transition-state theory on PBEsol with r²SCAN+rVV10's prefactor predicts that one adsorbed H atom on an Os(0001) substrate (remark: the same calculation in r2SCAN+rVV10 missed its lab check on barriers; only a scale, as the barrier is under 3 kT) has a site-to-site jump frequency per path along the easiest direction at 250 °C of 1.2e+12 s⁻¹ and a site-to-site jump frequency per path along the easiest direction at 400 °C of 2.1e+12 s⁻¹.
transition-state theory on r²SCAN+rVV10 with PBEsol's prefactor predicts that one adsorbed Pt atom on an W(211) substrate (remark: this method missed its lab check on barriers; the program warned about an electronic state; the slab's magnetism may be an artefact) has a site-to-site jump frequency per path along the easiest direction at 25 °C of 17000 s⁻¹, a site-to-site jump frequency per path along the easiest direction at 100 °C of 630000 s⁻¹, a site-to-site jump frequency per path along the easiest direction at 250 °C of 4e+07 s⁻¹ and a site-to-site jump frequency per path along the easiest direction at 400 °C of 3.9e+08 s⁻¹.
transition-state theory on r²SCAN+rVV10 gives a vanadium adatom on platinum (111) (remark: this method missed its lab check on barriers; functionals disagree on its spin) a site-to-site jump frequency per path along the easiest direction at 25 °C of 8.3e+08 s⁻¹, a site-to-site jump frequency per path along the easiest direction at 100 °C of 4.3e+09 s⁻¹, a site-to-site jump frequency per path along the easiest direction at 250 °C of 2.9e+10 s⁻¹ and a site-to-site jump frequency per path along the easiest direction at 400 °C of 8.2e+10 s⁻¹.
transition-state theory on RPBE with PBEsol's prefactor predicts that one adsorbed Fe atom on an Ru(101̄0) substrate (remark: the same calculation in r2SCAN+rVV10 missed its lab check on barriers; the slab's magnetism may be an artefact) has a site-to-site jump frequency per path along the easiest direction at 25 °C of 3.8e+08 s⁻¹, a site-to-site jump frequency per path along the easiest direction at 100 °C of 2.9e+09 s⁻¹, a site-to-site jump frequency per path along the easiest direction at 250 °C of 2.9e+10 s⁻¹ and a site-to-site jump frequency per path along the easiest direction at 400 °C of 1e+11 s⁻¹.
transition-state theory on r²SCAN+rVV10 with PBEsol's prefactor gives a single Mn atom adsorbed on Rh(111) at a biaxial strain of −3% (remark: not checked against measurements; the slab's magnetism may be an artefact; only a scale, as the barrier is under 3 kT) a site-to-site jump frequency per path along the easiest direction at 100 °C of 1.1e+11 s⁻¹, a site-to-site jump frequency per path along the easiest direction at 250 °C of 2.5e+11 s⁻¹ and a site-to-site jump frequency per path along the easiest direction at 400 °C of 4e+11 s⁻¹.
transition-state theory on HSE06//r²SCAN+rVV10 with r²SCAN+rVV10's prefactor predicts that a single Pt adatom on monolayer 1T-ZrS2 (remark: the same calculation in r2SCAN+rVV10 missed its lab check on barriers) has a site-to-site jump frequency per path along the easiest direction at 25 °C of 3.7 s⁻¹, a site-to-site jump frequency per path along the easiest direction at 100 °C of 870 s⁻¹, a site-to-site jump frequency per path along the easiest direction at 250 °C of 440000 s⁻¹ and a site-to-site jump frequency per path along the easiest direction at 400 °C of 1.4e+07 s⁻¹.
transition-state theory on RPBE with PBEsol's prefactor gives one adsorbed Sb atom on an Pd(100) substrate (remark: the same calculation in r2SCAN+rVV10 missed its lab check on barriers; the program warned about an electronic state; the slab's magnetism may be an artefact) a site-to-site jump frequency per path along the easiest direction at 25 °C of 3.8e-07 s⁻¹, a site-to-site jump frequency per path along the easiest direction at 100 °C of 0.0024 s⁻¹, a site-to-site jump frequency per path along the easiest direction at 250 °C of 52 s⁻¹ and a site-to-site jump frequency per path along the easiest direction at 400 °C of 13000 s⁻¹.
transition-state theory on PBEsol predicts that an isolated Sb adatom on a 1T-PtSe₂ monolayer (remark: the same calculation in r2SCAN+rVV10 missed its lab check on barriers; the prefactor is assumed, and may be tenfold off) has a site-to-site jump frequency per path along the easiest direction at 25 °C of 94 s⁻¹, a site-to-site jump frequency per path along the easiest direction at 100 °C of 18000 s⁻¹, a site-to-site jump frequency per path along the easiest direction at 250 °C of 7.4e+06 s⁻¹ and a site-to-site jump frequency per path along the easiest direction at 400 °C of 2.3e+08 s⁻¹.
transition-state theory on HSE06//r²SCAN+rVV10 with r²SCAN+rVV10's prefactor predicts that an isolated Mo atom on a WS₂ monolayer under 1.5% in-plane biaxial tensile strain (remark: the same calculation in r2SCAN+rVV10 missed its lab check on barriers; the adatom is metastable, as it's lower once it enters or rearranges the surface; functionals disagree on its spin; only a scale, as the barrier is under 3 kT) has a site-to-site jump frequency per path along the easiest direction at 25 °C of 4.6e+11 s⁻¹, a site-to-site jump frequency per path along the easiest direction at 100 °C of 6.1e+11 s⁻¹, a site-to-site jump frequency per path along the easiest direction at 250 °C of 8.5e+11 s⁻¹ and a site-to-site jump frequency per path along the easiest direction at 400 °C of 1e+12 s⁻¹.
transition-state theory on PBEsol with r²SCAN+rVV10's prefactor gives one adsorbed Si atom on an Zn(0001) substrate (remark: the same calculation in r2SCAN+rVV10 missed its lab check on barriers) a site-to-site jump frequency per path along the easiest direction at 25 °C of 1.9e+10 s⁻¹, a site-to-site jump frequency per path along the easiest direction at 100 °C of 5.7e+10 s⁻¹ and a site-to-site jump frequency per path along the easiest direction at 250 °C of 2.1e+11 s⁻¹.
transition-state theory on r²SCAN+rVV10 with RPBE's prefactor predicts that an individual Ta adatom on Ni(111) at +1.5% (tensile) in-plane biaxial strain (remark: not checked against measurements; only a scale, as the barrier is under 3 kT) has a site-to-site jump frequency per path along the easiest direction at 400 °C of 1.6e+11 s⁻¹.
transition-state theory on PBEsol predicts that an isolated Co adatom on Co-doped Ta(110) (25% substitution in the first layer) (remark: not checked against measurements; a lower route may have been missed; it's partly embedded in the top layer; functionals disagree on its spin; the added element's arrangement is assumed) has a site-to-site jump frequency per path along the easiest direction at 25 °C of 1.3e-11 s⁻¹, a site-to-site jump frequency per path along the easiest direction at 100 °C of 7.2e-07 s⁻¹, a site-to-site jump frequency per path along the easiest direction at 250 °C of 0.19 s⁻¹ and a site-to-site jump frequency per path along the easiest direction at 400 °C of 190 s⁻¹.